Calculated properties

formula	space group	system	method	remark	result	observed
BaPd2Al2	I4/mmm, No. 139	-	PBEsol	-	crystal density 6.24 g cm⁻³; total DOS at the Fermi energy 0.59 per eV per atom	-
MoO3	I23, No. 197	-	r2SCAN+rVV10	-	pressure dependence of the mean index of refraction d⟨n⟩/dP 25.63 10⁻³ per GPa; maximum stress-optic constant C 189.86 per TPa; maximum M2 (longitudinal acoustic mode) 360.01 10⁻¹⁵ s³/kg; maximum Brillouin figure of merit n⁷p²/(ρv) 2941 10⁻⁹ m² s/kg	-
Mg4RhPd3	Im-3m, No. 229	-	r2SCAN	-	crystal density 7.04 g cm⁻³; energy relative to competing phases -5 meV per atom; atomisation energy per atom 3.76 eV/atom; total DOS at the Fermi energy 0.26 per eV per atom	-
RbK2TbCl6	R3, No. 146	-	r2SCAN	-	crystal density 2.66 g cm⁻³	-
SrAgSn	P6_3/mmc, No. 194	-	r2SCAN	-	crystal density 6.02 g cm⁻³; atomisation energy per atom 3.15 eV/atom; total DOS at the Fermi energy 0.505 per eV per atom	-
LiMgPtSn	F-43m, No. 216	element: Pt	PBEsol, harmonic	-	PBEsol rms displacement of Pt along one axis at 298 K 0.097 Å	-
RaB2S4	I4, No. 79	temperature: 300	r2SCAN+rVV10	-	four-phonon contribution to the total scattering rate of heat-carrying phonons at 300 K (BTE, r2SCAN) 9 %; cutoff MFP giving half of the total lattice thermal conductivity at 300 K by the BTE with the r2SCAN meta-GGA 14.3 nm	-
Rb4Nb3SbO12	R-3m, No. 166	-	r2SCAN	-	crystal density 5.91 g cm⁻³; energy relative to competing phases 56 meV per atom; atomisation energy per atom 5.37 eV/atom	-
CaPbTi2O6	Pmc2_1, No. 26	-	r2SCAN+rVV10	-	crystal density 6.21 g cm⁻³; energy relative to competing phases 18 meV per atom; atomisation energy per atom 6.26 eV/atom	-
Na2SnS3	C2/c	-	r2SCAN, of the electrons alone, at long wavelengths	-	optical refractive index 2.298; birefringence δ 0.283	-
Ga2O3	Cc	-	r2SCAN	without LO-TO splitting	maximum zone-center phonon frequency (no LO-TO splitting) 774 cm⁻¹	Ga2O3 (β, C2/m): highest zone-centre phonon = 772 cm⁻¹ (298 K, Ag(10), highest Raman-active mode)
La2O3	Cmc21	-	r2SCAN	-	low-frequency dielectric constant 27	La2O3 (P-3m1): static permittivity = 30 (approximate)
BiRe3O12	P6_3/m, No. 176	-	r2SCAN+rVV10	-	theoretical band gap 3.9 eV	-
YMnH8	Fm-3m, No. 225	-	PBEsol	-	theoretical band gap 0.0 eV	-
CsOH	Cmc2_1, No. 36	-	r2SCAN+rVV10	-	theoretical band gap 4.4 eV	-
CsKTe3	Imm2	-	r2SCAN+rVV10 with independent particles and HSE06's gap, where absorption reaches 1 per μm	by direct transitions alone, 0.64 eV above the indirect gap	photon energy at which the absorption coefficient reaches 1 μm⁻¹ 1.93 eV	-